crystal  space group  functional  remark  energy difference ΔE with respect to the Cmmm phase [meV per atom]
tantalum oxide (Ta2O5)  I4/mmm, no. 139  r2SCAN meta-GGA  doubtful: it includes the strain energy of another functional's geometry  164.6